Simulation summary

Mo2InGaO8 (Imm2, No. 44) / r²SCAN / lattice constant a: 6.569 Å / lattice constant b: 6.630 Å / lattice constant c: 6.254 Å / density: 6.150 g/cm³ / mean distance to the nearest neighbour: 1.961 Å / shortest distance from Mo to its first shell of neighbours: 1.878 Å